a (211)-oriented PdCd4 surface (space group Im-3m) was studied in r2SCAN, where its surface energy equals 0.80 J/m2.

a (121)-oriented Ca3Ta2O8 surface (space group I41/a) was studied in r2SCAN, where its surface energy equals 0.84 J/m2.